{"formula": "NiAg2Zn5", "sg": "I4/mmm", "case": "neutral Ni vacancy, 32-atom cell, from the pure elements", "xc": "MACE-MPA-0 (machine-learned potential)", "remark": "doubtful: it relaxed to a cell whose proportions differ from the given one's by over 8%", "E_f [eV]": 0.77}